First-principles data

Q: What does r2SCAN+rVV10 give for the etch step (*Ge)Ge(OH)3 + HF(g) → *GeH + GeF(OH)3(g) (HF breaking the last Ge-Ge back bond; once the site has reacted with 2 H2O) on Ge(111), with one H on each top Ge atom (1.25 nm² cell) (remark: this method missed its lab check on barriers)?
A: The ΔE‡ relative to the adsorbed reactants is 1.87 eV and the ΔE_TS vs. isolated reactants is 1.30 eV.

Task: estimate the HSE06-D3(BJ)//r2SCAN+rVV10 with a ωB97M-V cluster correction result for the reaction O-B(OMe)2* + H2O → O-B(OH)(OMe)* + MeOH (co-reactant's ligand exchange; following O-H* + B(OMe)3 → O-B(OMe)2* + MeOH; the grafted B is bonded to one O of the surface) on α-cristobalite SiO2(101) with 4.9 single silanols per nm² (1.63 nm² cell) (remark: r2SCAN+rVV10 missed its lab check on barriers; a higher saddle may lie on the way).
Answer: barrier height ΔE‡ referenced to the adsorbed reactant state 1.02 eV, ΔE_TS (vs. separated reactants) 0.27 eV, ΔE‡_rev (adsorbed products → TS) 0.68 eV and overall activation energy (maximum energy increase from any state to any later state, including desorption) 1.09 eV

Q: What does r2SCAN+rVV10 give for the etch step (*N)2(*NH)Si(NH2) + HF(g) → (*N)2(*NH)SiF + NH3(g) (HF replacing NH2) on amorphous Si3N4 with NH2 and NH surface densities of 4.3 and 4.3 nm⁻² (at the Si that starts bonded to N at 1.71, N at 1.71, N at 1.81 and N at 1.85 Å, whose 1.71 Å bond breaks, 1.16 nm² cell) (remark: this method missed its lab check on barriers; a proton is already shared or passed in the adsorbed state; its edge-sharing tetrahedra may be unusually reactive; one patch of a glass that a learned potential made; one site of one small amorphous model; other bonds change too; the surface is metastable, as it has a lower form)?
A: The ΔE‡ relative to the adsorbed reactants is 1.05 eV.